First-principles data

Task: estimate the r2SCAN molecular dynamics result for one impact of a neutral 15 eV He atom on adsorbate-free W(100) (incident along the normal, on a line that passes 1.18 Å from W at the top and 1.79 Å from W at the top, slab at 0 K) (remark: one trajectory, not a mean).
Answer: deepest penetration of the helium projectile beneath the uppermost slab atom (negative if it stays above that atom) 0.51 angstrom, projectile–W d_min over the whole run 1.33 angstrom and maximum W recoil energy in the slab 0.45 eV